Computed values

[transition-state theory on r2SCAN+rVV10 (no better than guessing on published processes)] bare TiN(100) surface versus an amorphous SiO2 surface with 4.1 OH per nm², initial uptake of WCl5 after the inhibitor aniline (100 Pa; a full layer wherever it stays), precursor at 10 Pa (remark: this method missed its lab check on sticking probabilities; first steps on ideal surfaces, not a film's selectivity; one patch of a glass that a learned potential made; the limits are for a further step that takes 1 s or no time; the slab has a lower form; this approach missed its lab check on selectivity; uptake on TiN(100) is rough): lower limit of log10 of the uptake rate on TiN(100) over that on SiO2 at 250 °C = -14.7, lower limit of log10 of the uptake rate on TiN(100) over that on SiO2 at 400 °C = -15.1, lower limit of log10 of the uptake rate on TiN(100) over that on SiO2 at 550 °C = -15.0, upper-bound log10 uptake-rate ratio TiN(100)/SiO2 at 250 °C = 0.1, upper-bound log10 uptake-rate ratio TiN(100)/SiO2 at 400 °C = 0.7, upper-bound log10 uptake-rate ratio TiN(100)/SiO2 at 550 °C = 1.2